LAK + Landauer transport predicts that F at the Σ7 (21-30)[0001] symmetric tilt grain boundary in hcp Ru (substituting for Ru, 3.28 solute atoms per nm²) (remark: the same calculation in r2SCAN missed its lab check on pure metals' clean boundaries; the solute changed the boundary's structure) has a specific resistance added to the clean boundary's of 0.049 fΩ m², a specific resistance of 0.628 fΩ m², a mean electron reflection probability of 47.9 % and a Landauer conductance per area of 0.7629 ×10¹⁵ S/m².
CCSD(T)//ωB97X-D3(BJ) gives the gas-phase dissociative electron attachment e⁻ + BMe2(OEt) → BMe(OEt)⁻ + CH3 (remark: not checked against measurements) a thermochemical threshold energy at 0 K of 4.11 eV.
r2SCAN with semicore states gives an O atom (bonded to 4 In at 2.06 to 2.33 Å) in amorphous InGaO_x (In/Ga = 3/1) (defect-free, melt-quenched sample 2) (remark: such values missed their lab check; a learned potential made the glass) a quadrupole coupling C_Q of ¹⁷O of -2.87 MHz.
optB88-vdW//rev-vdW-DF2 gives chlorine transfer from adsorbed SiCl3OCH(CH2N(CH3)2)(CH3) to the Ni/Si-terminated NiSi(111) surface leaving adsorbed SiCl2OCH(CH2N(CH3)2)(CH3) (remark: not checked against measurements) a reaction energy (each species adsorbed separately) of -1.10 eV.
LC-ωPBE-D3(BJ)/SMD//B3LYP-D4 with no outer waters predicts that the aqueous conversion of [Ni(C2H6NO)(H2O)4]⁺ (octahedral, triplet, ligand bound by 1 alcohol O and 1 amine N) to [Ni(C2H7NO)(OH)(H2O)3]⁺ (octahedral, triplet, ligand bound by 1 alcohol OH and 1 amine N, protonated at coordinated alcohol O) (balanced by liquid water; ligand, in any protonation state: ethanolamine) (remark: not checked against measurements) has a standard Gibbs energy change at 25 °C of 5.7 kJ/mol.
r2SCAN+rVV10 predicts that a vacuum-separated Hf0.5Zr0.5O2 (-111) slab containing 5 cation layers and constructed from the monoclinic structure (space group P21/c) (alternating Hf/Zr planes, under -1.5% in-plane biaxial strain, no adsorbates) (remark: not checked against measurements) has a mean bond length of O bound to 2 cations (at the face with the higher vacuum level) of 1.97 Å, a mean Bader charge of O bound to 2 cations (at the face with the higher vacuum level) of -1.21 e, a mean bond length of O bound to 3 cations (at the face with the higher vacuum level) of 2.13 Å, a mean Bader charge of O bound to 3 cations (at the face with the higher vacuum level) of -1.33 e, a mean bond length of O bound to 4 cations (at the face with the higher vacuum level) of 2.18 Å and a mean Bader charge of O bound to 4 cations (at the face with the higher vacuum level) of -1.36 e.
ωB97M-V//ωB97X-D3(BJ) gives the gas-phase dissociative ionization e⁻ + CuCp(SMe2) → CuCp⁺ + Me2S + 2 e⁻ (remark: not checked against measurements) a thermochemical threshold energy at 0 K of 9.06 eV.
PBEsol ΔSCF on HSE06+D3(BJ) geometries gives a Hf atom (bonded to 5 O at 1.96 to 2.11 Å; 3.3 Å from the defect's centre; 2.1 Å into the amorphous HfO2 from the interface) at an O dangling bond (backed by one Hf) (charge +1; 2.4 Å into the amorphous HfO2 from the interface) in a stack of amorphous HfO2 film on a monolayer of MoS2 (remark: atoms' shifts narrowly missed their lab check; one small model of the interface; atoms move off their sites; the frozen core made Hf's shifts 21% too large in test molecules) a core-level Hf 4f binding-energy shift (relative to the same atom without the defect) of 0.03 eV, an initial-state part of the Hf 4f shift (relative to the same atom without the defect) of 0.04 eV and a final-state (screening) part of the Hf 4f shift (relative to the same atom without the defect) of -0.01 eV.
ωB97M-V/SMD//B3LYP-D4 gives the aqueous oxidation of the Si-H bond of Si(OSiH3)(SiH3)2-H (a cluster model of silicon's native oxide) by HO2⁻ (3 further explicit waters, etchant at 1 mol/L, multistep oxidation) (remark: this method missed its lab check; probably too high, as this functional overestimates saddles with a long O-O bond) an electronic energy of the second transition state relative to the separated reactants (H-O forms, Si-H breaks and O-O breaks) of -9.1 kJ/mol.
HSE06 on r2SCAN geometries predicts that Sb-doped SiGe (F-43m, 7.3×10²⁰ cm⁻³, 3.12% of Ge sites substituted) (ordered-alloy model without spin-orbit coupling, periodic arrangement of neutral dopant atoms, undoped bulk r2SCAN cell dimensions) (remark: not checked against measurements) has a shift of the valence band edge on doping (aligned at the host's cores) of -0.041 eV, a spectral weight kept by the valence band edge of 100 %, a share of the valence band edge on Sb of 2.5 %, a shift of the conduction band edge on doping (aligned at the host's cores) of -0.071 eV, a spectral weight kept by the conduction band edge of 99 % and a share of the conduction band edge on Sb of 4.5 %.
LC-ωPBE-D3(BJ)/SMD//B3LYP-D4 predicts that the Si-C hydrolysis step in acidic wet etching of low-k OSG (modeled by the SiF3-CH3 cluster) with aqueous H3O⁺ (3 added explicit waters, c(etchant) = 1 mol/L, along the associative path) (remark: this method missed its lab check; probably too high, as the hydronium must stay beside the bond) has a Gibbs energy of the fourth transition state relative to the separated reactants (Si-O forms, Si-C breaks and 3 H transfers, 25 °C) of 182.0 kJ/mol and a Gibbs energy of the product complex relative to the separated reactants (25 °C) of -23.5 kJ/mol.
r2SCAN+rVV10 predicts that the reaction Zr-O + H2O → Zr-OH + H-O of one molecule with one Zr-O bond in amorphous phase of ZrSiO4 (lowest located in a site search for this bond type) (remark: barely checked against measurements; a learned potential made the glass; probably about 0.2 eV too low, to judge by coupled cluster on molecules; the search is unsure in glasses with a metal; the attacked bond doesn't fully break) has a transition-state energy (relative to the free gas and the empty glass) of -1.01 eV.
harmonic transition-state theory on RPBE//rev-vdW-DF2 gives the decomposition of adsorbed SiHN(C(CH3)(NCH(CH3)2))(CH(CH3)2) to adsorbed SiN(C(CH3)(NCH(CH3)2))(CH(CH3)2) and an adsorbed hydrogen atom on the Co/Si-terminated (110) surface of CoSi2 (remark: the saddle has no imaginary mode on a rigid slab; the surface itself rearranges) a log10 of the forward rate constant in s⁻¹ (200 °C) of 12.9, a log10 of the forward rate constant in s⁻¹ (300 °C) of 13.0, a log10 of the forward rate constant in s⁻¹ (400 °C) of 13.1 and a log10 of the backward rate constant in s⁻¹ (300 °C, per site at unit coverages) of 3.6.
non-spin-polarized r2SCAN+rVV10//rev-vdW-DF2 in VASP gives the elementary step BCl3* + * → BCl2* + Cl* on Cu(111) (remark: the same calculation in rev-vdW-DF2 missed its lab check; these minima needn't be the lowest) a forward barrier from the local minimum just before the transition state of 0.171 eV and a reverse barrier from the local minimum just after the transition state of 0.439 eV.
ωB97M-V//ωB97X-D3(BJ) predicts that gaseous Mo(PhEt)(CO)⁻ (doublet, anion of: carbonyl(ethylbenzene)molybdenum) has an electronic energy of the quartet relative to the doublet of 0.20 eV.
HSE06 on r2SCAN+rVV10 geometries predicts that Ce-for-Zr substitution at the (010)-plane 180° ferroelectric domain wall in o-phase (Pca2_1) ZrO2 (wall without tetragonal-mode reversal or polar-layer shift, moving with O kept inside its cation tetrahedron, one q = 0 defect per 54 Å² of wall, located at (0, 0, 0) in the non-polar parent cell) (remark: not checked against measurements) has a barrier for the wall to step through the defect (easier direction) of 0.025 eV, a barrier for the wall to step through the defect (harder direction) of 0.116 eV, a highest overall climb for the wall to pass the defect (easier direction) of 0.282 eV, a highest overall climb for the wall to pass the defect (harder direction) of 0.286 eV and a barrier for the same area of wall without the defect of 0.041 eV.
PBE0-D3(BJ)//ωB97X-D3(BJ) gives the gas-phase EI fragmentation pathway RhH(PF3)2 + e⁻ → Rh(PF3)2 + H⁺ + 2e⁻ (remark: not checked against measurements) a thermochemical threshold energy at 0 K of 16.31 eV.
DFT-PBEsol gives a single W atom adsorbed on bare Si(100) in the p(2×2) asymmetric-dimer reconstruction (unreacted on the surface) (remark: the same calculation in r2SCAN+rVV10 missed its lab check; may include a change of the surface itself) a binding energy against the free atom (positive if bound) of 6.56 eV.
RPBE on rescaled r2SCAN geometries predicts that a freestanding (111) thin film (t = 0.71 nm) of scandium trialuminide (Al3Sc) [Pm-3m] (thickness of 3 atomic planes) has a density of states at the Fermi level of 0.529 states/(eV atom).
rev-vdW-DF2 gives surface-bound CO on the (110) facet of tungsten (1.14 nm² of surface per periodic cell) (remark: a forced packing, past saturation; lies above a mixture of thinner and denser layers in rev-vdW-DF2) a mean adsorption energy per adsorbate (negative if bound) (15.8 per nm²) of -1.38 eV.
DFT (r2SCAN) predicts that an O atom (bonded to 3 Ga; 3.58 Å from the defect) at an O vacancy holding two H (charge 0; as two H on metals; the missing O was bonded to 3 Ga; nearest metals Ga at 1.8 Å, Ga at 2.0 Å, Ga at 2.4 Å, Ga at 2.8 Å and Zn at 3.2 Å) in amorphous In-Ga-Zn oxide (In:Ga:Zn = 1:4:1) (remark: not checked against measurements; a learned potential made the glass; with the core hole its sign may differ) has an initial-state O 1s binding-energy shift (relative to its element's mean in the defect-free film) of 0.16 eV and an initial-state O 1s binding-energy shift (relative to the same atom without the defect) of 0.05 eV.
r2SCAN on HSE06 geometries gives a vacancy of Si next to interstitial H in zinc-blende SiGe [F-43m] (an ordered alloy, charge -2, spin 1/2, about Cs symmetry, nucleus: Si with 4 Ge at 2.40 to 2.42 Å, 6.3 Å from the atom with the most spin, mean of 2 alike) a net spin on the atom (in its Voronoi cell) of 0.018 electrons.
r2SCAN+rVV10 gives the reaction OH* + toluidine → C7H8N* + H2O (toluidine = p-toluidine) on methylated amorphous SiO2 with 2.8 Si-CH3/nm² and 1.4 OH/nm² (model of SiOCH) (cell footprint 1.45 nm²) (remark: one patch of a glass that a learned potential made; the slab may have a lower form) a length of the new Si-N bond in the product of 1.70 Å.
r2SCAN+rVV10 gives the band of the rock of CH3 bonded to Si (mixed with the antisymmetric Si-C stretch of CH3 bonded to Si; the 2nd highest in wavenumber of 3 such; 2 modes per cell) at the reacting site after the step O-H* + SiMe3(NMe2) → O-SiMe3* + HNMe2 on hydroxylated monoclinic ZrO2(-111), with 4.5 bridging OH per nm² (1.3 nm² cell) (remark: such values missed their lab check in r2SCAN+rVV10; the product may have lower forms) a harmonic wavenumber (intensity-weighted mean) of 757 cm-1 and a harmonic wavenumber with D in place of H of 620 cm-1.